Calculated properties

rev-vdW-DF2 predicts that surface-bound SiBrI₂ on silicon-terminated TaSi₂(101̄2) has a shortest bond from adsorbate Si to surface Ta of 2.57 Å, a shortest bond from adsorbate I to surface Si of 3.08 Å, a shortest bond from adsorbate I to surface Ta of 3.10 Å, a Br-Si bond length within the adsorbate of 2.28 Å and a longest Si-I bond length within the adsorbate of 2.71 Å.